First-principles data

* Sc_Ga–V_N pair at the 180° (21-30) DW in wurtzite-phase GaN, IDB* inversion domain boundary, kinks every 2½ unit cells, wall step by motion of these kinks, defect charge +1, positions (0.333, 0.667, 0) and (-0.333, 0.333, 0) in units of the nonpolar parent's lattice vectors, 1 defect per 87 Å² of wall: r²SCAN+rVV10 (remark: not checked against measurements; uncorrected for its images' field, which can attract the wall) highest overall climb for the wall to pass the defect (easier direction) 1.624 eV, highest overall climb for the wall to pass the defect (harder direction) 1.626 eV
* bare (001) surface of monoclinic WO3, etch step CH3Cl(g) → CH3 (on 1 O) + Cl (on 1 W) (CH3Cl breaking its C-Cl bond), 1.08 nm² surface cell: ωB97M-V//r²SCAN+rVV10 (remark: not checked against measurements) activation barrier (from the adsorbed state) 1.95 eV, transition-state energy (relative to the separated reactants) 1.26 eV, reverse barrier 1.46 eV, overall barrier (largest rise from any state to a later one) 1.95 eV
* indium antimonide (space group F-43m, #216), substitutional P on the Sb site at the (111) intrinsic stacking fault, 0 charge state, referenced to the corresponding site in the bulk: r²SCAN (VASP) (remark: not checked against measurements) site energy (0.5 Å from the fault's middle towards the anion face, in hexagonal stacking) 0.015 eV, site energy (3.3 Å from the fault's middle towards the cation face, in hexagonal stacking) 0.015 eV, site energy (4.3 Å from the fault's middle towards the anion face, in cubic stacking) 0.009 eV, site energy (7.1 Å from the fault's middle towards the cation face, in cubic stacking) 0.008 eV
* surface step MoO2F2* + Al* → MoO2F* + AlF* on the (110) face of molybdenum: optB88-vdW//rev-vdW-DF2 (remark: this method puts whole depositions too far uphill) reaction energy (each species adsorbed separately) -0.93 eV